Calculated properties

[B3LYP-D4/C-PCM] the aqueous cleavage of the Ge-O bond of Ge(OH)3-OGe(OH)3 (a cluster model of GeO2) by H3PO4, 3 further explicit waters, etchant at 1 mol/L, associative path (remark: this method missed its lab check): ΔG at 25 °C from the lower to the upper of the two points defining the ωB97M-V barrier = 21.4 kJ mol⁻¹
[RPA+rSE@PBEsol//r²SCAN+rVV10] HCl adsorbed on Si(100)-(2×1), with one Br on each dimer atom, coverage 0.85 per nm², intact (remark: not checked against measurements): E_ads (negative for stable adsorption) = -0.18 eV
[HSE06-D3(BJ)//r²SCAN+rVV10] β-phase Si3N4(0001) with surface group densities of 6.0 nm⁻² (NH2) and 6.0 nm⁻² (NH), reaction N-H* + N-SiH2Cl* → (N)2SiH2* + HCl (later ligand exchange; following N-H* + SiH2Cl2 → N-SiH2Cl* + HCl; the grafted Si is bonded to one NH of the surface), cell cross-section 1.50 nm² parallel to the surface (remark: not checked against measurements): reaction energy to infinitely separated products (best site among those sampled) = 1.14 eV
[LDA] anatase-type TiO2 containing 1 oxygen vacancy and 2 Ti-site Al for every 8 formula units, lowest arrangement found, (001) film at -2% biaxial strain, space group P1, the ideal anatase cell's axes a ≤ b (remark: not checked against measurements; the anatase cell is partly reconstructed; functionals give different forms of the anatase cell): a-axis length = 3.324 angstrom, cell parameter along the b axis = 3.506 angstrom, lattice parameter c = 10.238 angstrom, cell volume per formula unit = 28.49 Å^3, maximum deviation from 90° of the angles between lattice vectors = 16.2 degrees
[r²SCAN+rVV10//rev-vdW-DF2] Mo(CH3C(O)CHC(CH2)O) on the Mo(321) surface (remark: the same calculation in rev-vdW-DF2 missed its lab check): formation energy taking Mo(s), CH4(g), H2O(g) and H2(g) as the reference states = 2.86 eV
[LDA on r²SCAN+rVV10 geometries] freestanding (110)-oriented tetragonal Hf0.5Zr0.5O2 (P42/nmc) thin film with a thickness of 4 cation layers, orientation given in the axes of a 3.6 × 3.6 × 5.2 Å cell, Hf planes alternating with Zr planes, 2 H2O per surface, in-plane cell area 26 Å² (remark: not checked against measurements; sensitive to the arrangement of H): vacuum-level difference ΔE_vac between the two sides (absolute value) = 0.00 eV
[LAK + Boltzmann transport with a constant relaxation time] Tl3Ca7N2 (Cmmm), structure optimized with r2SCAN, axes chosen so that b > a > c (remark: the same calculation in r2SCAN missed its lab check on Hall coefficients for a constant mean free path; a component's sign depends on the scattering that is assumed; may not be converged; so anisotropic that a polycrystal's value can lie far from the mean): low-field ordinary Hall constant at 295 K for a field applied along the a direction (positive if hole-like) = 0.688 ×10⁻¹⁰ m³/C, normal Hall coefficient at 295 K (low field along b, negative for n-type conduction) = 1.33 ×10⁻¹⁰ m³/C, low-field ordinary R_H (295 K, H ∥ c) = 8.80 ×10⁻¹⁰ m³/C, direction-averaged ordinary low-field Hall coefficient R_H at 295 K (negative for electrons) = 3.61 ×10⁻¹⁰ m³/C
[scalar-relativistic LDA] Cd–Sn pair (neutral atoms, isolated), lowest-energy electronic solution found, vs. two non-interacting atoms (remark: not checked against measurements): two-body interaction energy at 2.4 Å separation = -0.766 eV, two-body interaction energy at 2.6 Å separation = -1.049 eV
[r²SCAN-D4//ωB97X-D3(BJ)] gas-phase negative ion formation via e⁻ + SnHBr → SnH⁻ + Br (remark: not checked against measurements): thermodynamic threshold (T = 0 K) = 2.06 eV
[RPBE + transition-state theory with r²SCAN vibrations] CaSi (Cmcm), Ca_Si–V_Si defect complex (remark: the same calculation in r2SCAN missed its lab check on diffusion in compounds; a lower path may exist; uses lower magnetic states in which it wasn't relaxed): log10 of the defect diffusion coefficient along the b axis in cm²/s at 300 °C = -22.9
[RPBE on rescaled rev-vdW-DF2 geometries] Cl_Si defect in the first atomic layer of Si-terminated t-WSi2(112), off-site relaxation of Cl (remark: the same calculation in rev-vdW-DF2 missed its lab check on pure metals; metastable, as the impurity lies lower away from the site): reaction energy for substituting Cl for Si, consuming HCl(g) and yielding ½ H2(g) and Si(s) = -0.06 eV, segregation energy E_seg with respect to the same type of site at a depth of 4.4 Å (negative if this site is favoured) = -4.61 eV
[r²SCAN-D4//ωB97X-D3(BJ)] the gas-phase dissociation IrI(CO) → IrI + CO (remark: not checked against measurements; a ground state's spin is unsure): energy required to break the bond at T = 0 K = 2.83 eV
[r²SCAN] amorphous InGaZnO4 of low density (5.24 g/cm³), O atom (neighbours In at 2.10 Å (which has 4 O), In at 2.11 Å (6 O), In at 2.15 Å (5 O); 3.28 Å from the defect) at an O vacancy (charge +1; the missing O was bonded to 1 In and 2 Zn; nearest metals Zn at 1.7 Å, In at 2.2 Å, Zn at 2.3 Å, Zn at 3.7 Å and In at 4.0 Å) (remark: not checked against measurements; a learned potential made the glass; this form is never the stable one in HSE06): Fermi contact coupling A_iso of ¹⁷O = -68.0 MHz, ¹⁷O hyperfine tensor eigenvalue closest to zero = -51.0 MHz, ¹⁷O HFC tensor principal value of intermediate magnitude = -52.0 MHz, ¹⁷O HFC tensor principal value of greatest magnitude = -102 MHz
[transition-state theory with Eckart tunneling on PBE0-D3(BJ)//ωB97X-D3(BJ)] gas-phase reaction Hf(CH3)2Cp2 + Si(NH2)4 → Hf(NHSi(NH2)3)(CH3)Cp2 + CH4, second reactant: a molecular model of an amino group; surface modeled: silicon nitride (remark: not checked against measurements): log10(k_∞/cm³ molecule⁻¹ s⁻¹) at 100 °C = -23.9, log10(k_∞/cm³ molecule⁻¹ s⁻¹) at 200 °C = -22.6, log10(k_∞/cm³ molecule⁻¹ s⁻¹) at 300 °C = -21.6, log10(k_∞/cm³ molecule⁻¹ s⁻¹) at 400 °C = -20.9
[PBE0-D3(BJ)/SMD//B3LYP-D4] aqueous cleavage of the Si-Si bond of SiH(OSiH3)2-SiH3 (a cluster model of silicon's native oxide) by HF, 3 additional explicit water molecules, 1 M etchant, associative mechanism (remark: this method missed its lab check; the change with temperature is unreliable): common logarithm of the transition-state theory (TST) rate per bond per second in 1 molar etchant at 80 °C = -2.2
[r²SCAN] wurtzite-type GaN with zinc substituted on 16.7% and hafnium on 16.7% of the cation sites, fully relaxed Ga32Zn8Hf8N48 supercell, one special quasi-random structure (remark: not checked against measurements): basal-plane static dielectric constant at fixed strain = 10.79, c-axis static dielectric constant, strain-clamped = 13.39